First-principles data

| crystal | space group | case | theory | remark | result |
|---|---|---|---|---|---|
| orthorhombic Cu2ZnTiS2Se2 | Aem2 | - | PET-OMat-S (machine-learned potential) | - | bulk modulus 65 GPa |
| AsAl4B3N8 | P3m1 | - | r²SCAN-L | - | electron effective mass 0.79 m_e |
| monoclinic C2H2N4O12 | P21/c | +2.4% biaxial strain in the (010) plane, other dimensions held | rVV10 | doubtful | hole mass (harmonic mean over directions) 4.529 m_e |
| hexagonal tantalum gallium silicide Ta6GaSi | P-6m2 | - | PET-OMAD-S (machine-learned potential) | - | lowest optical phonon at the zone centre (negative if imaginary) 60.58 cm⁻¹ |